When H2O adsorbed on a full inhibitor layer of ethanethiol (bound by EtSH + OH* → C2H5S* + H2O; 3.3 per nm²) on amorphous HfO<sub>2</sub> with 6.7 OH/nm² (10 Pa gas pressure, 1.19 nm² cell) is calculated with transition-state theory on ωB97M-V//r2SCAN+rVV10 (remark: r2SCAN+rVV10 missed its lab check on layers' densities and losses; one patch of a glass that a learned potential made; the reference surface relaxed to a lower form), the log10 of the equilibrium fractional coverage of the molecular (non-dissociated) precursor state at 250 °C, ignoring its reactions is -5.4.